Calculated properties

compound, case, method, remark, result
amorphous InGaZnO4, "O atom (bonded to 2 In and 1 Ga; 3.48 Å from the defect) at interstitial H (charge -1; as a hydroxyl; nearest metals Zn at 2.6 Å, Zn at 2.7 Å, In at 2.7 Å, In at 2.9 Å and Zn at 3.4 Å)", r²SCAN, "not checked against measurements; a learned potential made the glass; it may ionize in a larger cell; metals trap two of the electrons, and in HSE06 such forms are almost never as stable as charge +1; without the cell's charged background, about 0.2 eV higher per unit of positive charge; with the core hole its sign may differ", initial-state O 1s binding-energy shift (relative to its element's mean in the defect-free film) -0.65 eV; initial-state O 1s binding-energy shift (relative to the same atom without the defect) 0.15 eV
amorphous In-Ga-Zn-O (In:Ga:Zn = 4:1:1), "O atom (neighbours Zn at 1.94 Å (which has 5 O), In at 2.10 Å (6 O), In at 2.19 Å (6 O), In at 2.27 Å (6 O)), defect-free, melt-quenched sample 4", r²SCAN, not checked against measurements; a learned potential made the glass, initial-state O 1s binding-energy shift (relative to its element's mean in the defect-free film) -0.40 eV
amorphous In-Ga-Zn-O (In:Ga:Zn = 1:1:2), "O atom (bonded to 2 In and 2 Zn; 3.87 Å from the defect) at an O vacancy (charge 0; the missing O was bonded to 2 In and 2 Zn; nearest metals Zn at 1.7 Å, In at 2.0 Å, In at 2.1 Å, Zn at 2.4 Å and In at 3.2 Å)", r²SCAN, not checked against measurements; a learned potential made the glass; with the core hole its sign may differ, initial-state O 1s binding-energy shift (relative to its element's mean in the defect-free film) -0.46 eV; initial-state O 1s binding-energy shift (relative to the same atom without the defect) -0.04 eV
amorphous In-Ga-Zn-O (In:Ga:Zn = 2:1:1), "O atom (bonded to 2 In and 1 Ga; 2.76 Å from the defect) at an O vacancy (charge 0; the missing O was bonded to 3 In and 1 Zn; nearest metals Zn at 1.8 Å, In at 1.9 Å, In at 2.1 Å, In at 2.2 Å and In at 3.6 Å)", r²SCAN, not checked against measurements; a learned potential made the glass; includes a lasting rearrangement of the glass; with the core hole its sign may differ, initial-state O 1s binding-energy shift (relative to its element's mean in the defect-free film) -0.12 eV; initial-state O 1s binding-energy shift (relative to the same atom without the defect) 0.06 eV
amorphous In-Ga-Zn oxide (In:Ga:Zn = 4:2:3), "O atom (bonded to 2 In, 1 Ga and 1 Zn; 2.82 Å from the defect) at an O vacancy (charge 0; the missing O was bonded to 1 In, 1 Ga and 1 Zn; nearest metals Ga at 1.5 Å, In at 1.7 Å, Zn at 2.3 Å, In at 3.2 Å and Zn at 3.4 Å)", r²SCAN, not checked against measurements; a learned potential made the glass; with the core hole its sign may differ, initial-state O 1s binding-energy shift (relative to its element's mean in the defect-free film) 0.32 eV; initial-state O 1s binding-energy shift (relative to the same atom without the defect) -0.19 eV